Calculated properties

- MgScAu2Si2(11-20) surface in #187, 6.3 Å film: r2SCAN+SOC surface energy per unit area 1.39 J/m^2
- YRuO3(001) surface in #62, 7.7 Å film: HSE06 hybrid DFT (remark: doubtful: it includes the strain energy of another functional's geometry) surface energy per unit area 1.61 J/m^2
- Ag2In3Bi in Fmm2, (110) surface, 7.4 Å film: DFT (PBEsol) surface energy per unit area 0.56 J/m^2
- SrInN(100) surface in #129, 3.8 Å film: PET-MAD-S 1.6 (machine-learned potential) surface energy per unit area 0.70 J/m^2
- LiO2(001) surface in #61, 3.7 Å film: SevenNet-0 (machine-learned potential) (remark: doubtful) surface energy per unit area 0.36 J/m^2
- ZrV3C4(11-20) surface in #166, 4.5 Å film: r2SCAN+SOC (remark: doubtful: it includes the strain energy of another functional's geometry) surface energy per unit area 3.14 J/m^2
- Ca8Rh in Fm-3m, (111) surface, 12.7 Å film: DFT (PBEsol) surface energy per unit area 0.44 J/m^2
- Y3PtAl3Ge2(10-10) surface in #189, 18.0 Å film: DFT (PBEsol) surface energy per unit area 1.20 J/m^2